First-principles data

We ran HSE06 on r2SCAN geometries on a Zn atom (bonded to 4 O; 3.84 Å from the defect) at interstitial H (charge -1; as a hydroxyl; nearest metals Ga at 2.4 Å, Zn at 2.6 Å, In at 3.0 Å, Ga at 3.1 Å and Ga at 3.5 Å) in a-In–Ga–Zn–O with cation ratio In:Ga:Zn = 1:2:1 (remark: such values missed their lab check; a learned potential made the glass; it may ionize in a larger cell; metals trap two of the electrons, and in HSE06 such forms are almost never as stable as charge +1) and found that its quadrupole coupling C_Q of ⁶⁷Zn is -11.1 MHz.